monoclinic ZrO2, sulfur replacing oxygen (S_O), charge -1, spin 1/2, on the O site with 3 Zr at a mean 2.09 Å, about C1 symmetry, nucleus: Zr with 6 O at 2.15 to 2.29 Å and 1 S at 2.42 Å, with the most spin
functional: DD-PBE0 on HSE06 geometries
remark: hardly checked against measurements for such a metal; the orbital term is left out, and may be large; the isotropic part lacks core polarization
axial ⁹¹Zr hyperfine coupling b (A∥ = a + 2b): 9.42 MHz

N2O* on C2H5-precovered Ru(0001), 4.9 C2H5 nm⁻², 1.02 nm² surface supercell
functional: RPBE//rev-vdW-DF2
remark: the same calculation in rev-vdW-DF2 missed its lab check on clean surfaces; the layer has a lower arrangement that the search missed; the search may have missed a lower arrangement of the layer
adsorption energy (negative if bound): 0.12 eV

amorphous In-Ga-Zn oxide (In:Ga:Zn = 2:1:3), nearest metal to an H on metal at an O vacancy holding one H (charge -1; with two electrons trapped on metals)
functional: HSE06 ΔSCF on r2SCAN geometries
remark: not checked against measurements; a learned potential made the glass; without the cell's charged background, about 0.2 eV higher per unit of positive charge; most sites may ionize in a larger cell; some sites aren't minima in HSE06; some sites include a lasting rearrangement of the glass; most sites are probably less stable than at charge +1
core-level Zn 2p binding-energy shift (relative to its element's mean in the defect-free film, mean over the 3 sites where it's bonded to 4 O and 1 H): -0.08 eV

reaction Ni(dmap)2(g) + 2 Al(C2H5)3(g) → Ni(s) + 2 Al(C2H5)2(dmap)(g) + 2 C2H4(g) + H2(g), dmap: 1-dimethylamino-2-propoxide
functional: ωB97M(2) with measured sublimation enthalpies
remark: the same calculation in ωB97M-V missed its lab check
reaction enthalpy at 298 K: -1.89 eV

GaAs [F-43m], O on As's site at the perfect screw dislocation, Burgers vector 1/2⟨110⟩, line along ⟨110⟩, core structure: glide set, reconstructed with a double period, one defect per 16.0 Å of line
functional: DFT-r2SCAN
remark: this method missed its lab check in Si
binding energy to the dislocation (positive if they attract, Fermi level at mid-gap, charge -1 at the core and +1 in the bulk): 1.93 eV
binding energy to the dislocation (positive if they attract, charge +1): 1.47 eV
binding energy to the dislocation (positive if they attract, charge -1): 2.42 eV

ferroelectric o-phase (Pca21) HfO2 (001) layer between two grounded Mo (110) contacts, 8 cation planes thick, bcc Mo strained to fit the film, abrupt single-domain model, polarization counted from cubic fluorite, with 1/2 O removed for each outermost cation at its top interface, polarized away from the top interface, at the interface that the polarization points away from
functional: r2SCAN+rVV10
remark: not checked against measurements
distance from the film's outermost cations to the electrode's first plane: 2.69 Å
buckling of the electrode's first plane: 0.19 Å
Bader charge of the nearer half of the electrode: -0.09 e/nm²
mean Bader charge of the film's outermost O: -1.26 e
greatest height of the film's O beyond its outermost cations: 1.32 Å

NbN [P-6m2, hexagonal], rhenium interstitial (Re_i)
functional: optB86b-vdW on r2SCAN geometries
remark: not checked against measurements
solution energy (against bulk Re): 12.14 eV

Al8SbAs7 [F-43m, cubic], boron replacing antimony (B_Sb), ordered alloy
functional: DFT-HSE06
remark: may be too deep
transition level above valence band (0/-1): 0.13 eV
transition level below conduction band (0/-1): 1.53 eV
transition level above valence band (-1/-2): 0.60 eV
transition level below conduction band (-1/-2): 1.06 eV

B on C's site with added H near the interface of SiO2 on the polar faces of 4H-SiC, 6.4 Å into the 4H-SiC from interface 1, the Si face, (0001), of 4H-SiC against SiO2
functional: HISS
remark: one site in one model; a metastable level in HSE06; the passivant doesn't stay bonded at the defect; the same calculation in HSE06 missed its lab check
transition level above valence band of 4H-SiC (-1/-2): 2.39 eV

monoclinic HfO2, lithium–magnesium defect pair (Li_i–Mg_Hf), charge -1, atom: Mg with 6 O at 2.01 to 2.31 Å and 1 Li at 2.30 Å, part of the defect
functional: DFT-r2SCAN
Bader charge of Mg (ground state): 1.69 e

interstitial H in amorphous In-Ga oxide (In:Ga = 1:1), 180-atom sample no. 8, Fermi level at the conduction band minimum, against ½H2
functional: DFT-HSE06
remark: a learned potential made the glass; the activation energy is too high, to judge by measurements
lowest formation energy plus long-range migration barrier (charge +1): 0.45 eV

gaseous Mo(PH3), name: (phosphine)molybdenum
functional: PBE0-D3(BJ)//ωB97X-D3(BJ)
remark: not checked against measurements
anion vertical detachment energy (the anion is in loosely held pieces): 0.45 eV

dissociation of adsorbed CH2CHCH2 into CH2CHCH* and H* on Ni-terminated δ-Ni2Si(100) (lattice parameters b < a < c) bearing 11.5 Si atoms per nm², 1.05 nm² surface supercell
functional: rev-vdW-DF2
remark: not checked against measurements; the surface itself rearranges; the layer rearranges into a higher form than its reference, and a lower one may exist
reaction energy (each species adsorbed separately): 0.26 eV

a-In-Ga-O (cation ratio In:Ga = 2:1), O atom (bonded to 3 In and 1 Ga; 3.75 Å from the defect) at an O vacancy holding one H (charge +1; as H on metal; the missing O was bonded to 4 In; nearest metals In at 2.1 Å, In at 2.1 Å, In at 2.4 Å, In at 2.5 Å and Ga at 3.4 Å)
functional: LAK on r2SCAN geometries
remark: such values missed their lab check; a learned potential made the glass
quadrupole coupling C_Q of ¹⁷O: 1.90 MHz

β-Ga2O3 [C2/m, monoclinic], nitrogen–magnesium defect pair (N_O–Mg_Ga), spin-1/2 center with net charge +3 and roughly C1 symmetry, on the oxygen site surrounded by 3 Ga at 1.91 Å on average and the gallium site surrounded by 6 O at 2.00 Å on average
functional: r2SCAN on HSE06 geometries
net spin on all the Ga atoms: 0.03 electrons
net spin on all the Mg atoms: 0.01 electrons
net spin on all the N atoms: 0.62 electrons
net spin on all the O atoms: 0.34 electrons

HfZrO4 [P21, monoclinic], manganese replacing hafnium (Mn_Hf), ordered alloy, elemental reference states for all atomic chemical potentials
functional: DFT-HSE06
remark: a hybrid suits this metal reservoir poorly; not checked against measurements
formation energy with Fermi level at valence band top (charge -2): 11.19 eV

α-AlF3(01-12) (CN = 5 site), ligand transfer F* + B(CH3)3 → CH3* + BF(CH3)2, which hands CH3 to a top Al atom (originally bonded to 5 F), surface unit cell of 1.92 nm²
functional: HSE06-D3(BJ)//r2SCAN+rVV10
remark: not checked against measurements
adsorption energy before reaction (negative if bound): -0.63 eV
reaction energy (from the separated reactants to the separated products): 1.21 eV
reaction energy (from the separated reactants to the adsorbed products, before desorption): -0.04 eV
desorption energy of the gaseous product: 1.25 eV

amorphous InGaZnO_x (In/Ga/Zn molar ratio 1/3/6), Zn atom (bonded to 5 O at 1.95 to 2.36 Å), defect-free, melt-quenched sample 5
functional: r2SCAN with semicore states
remark: such values missed their lab check; a learned potential made the glass
quadrupole coupling C_Q of ⁶⁷Zn: -31.4 MHz

A-La2O3, oxygen self-interstitial (O_i), μ_tot(q = 0) = 0 μB, μ_tot(q = -1) = 1 μB, q = -1 in a metastable atomic configuration
functional: DFT-r2SCAN
remark: one charge is never the lowest (negative U); depends on the cell's size; from an extrapolated curve; such values missed their lab check
relaxation energy (charge -1, from the geometry of charge 0): 0.78 eV
Huang Rhys factor (charge -1, from the geometry of charge 0): 24

ZrCl4 adsorbed on H-terminated Ge(110), with one H on each top Ge atom, molecularly adsorbed at 0.74 per nm²
functional: r2SCAN+rVV10
remark: not checked against measurements
adsorption energy (negative if bound): -0.41 eV

a-MgAl2O4, one Ne atom, static, min.-energy site, 1 cell, d(center–nearest atom) = 2.33 Å in pristine glass, min. contact d(Ne···O) = 2.49 Å
functional: r2SCAN+rVV10
remark: a learned potential made the glass
harmonic wavenumber of the guest with the glass held still (highest mode): 260 cm-1
harmonic wavenumber of the guest with the glass held still (2nd highest mode): 210 cm-1
harmonic wavenumber of the guest with the glass held still (3rd highest mode): 130 cm-1

γ-InSe (R3m) with 6.25 at.% of the In sublattice occupied by Zn (1.1×10^21 cm^-3), no SOC, bulk layered, periodic neutral dopants at the undoped r2SCAN+rVV10 lattice constants, 3m site beside 3 Se and 1 In, lower half of the layer in z
functional: r2SCAN on r2SCAN+rVV10 geometries
remark: not checked against measurements; another form is close in energy, and other methods may prefer it; the mass is rough, as the band is strongly mixed
band velocity relative to the undoped band's (corrected for the array's band folding, at the Fermi surface): 1

upward diffusion of subsurface fluorine at the Al/Rh-terminated (110) facet of RhAl, the most weakly bound atom of an adsorbed layer of 10.6 F atoms/nm² (8 per cell), with the others left on the surface, from its most stable site 2.15 to 4.3 Å deep to that on the surface
functional: rev-vdW-DF2
remark: not checked against measurements; the layer reconstructs the surface, and other reconstructions may be lower; metastable, as a structure with a displaced host atom lies over 1 eV lower
overall barrier (without zero-point energy): 0.21 eV
zero-point correction to the barrier: -0.01 eV
rate prefactor (300 °C): 3.9e+12 s⁻¹

Ti at the Σ19 (331)[1-10] symmetric tilt CSL boundary in fcc Al, boundary loaded with 1.15 solute atoms per nm²
functional: DFT-PBEsol
remark: the same calculation in r2SCAN missed its lab check
segregation energy from its most stable site in bulk Al (negative if bound) (most stable site): -0.05 eV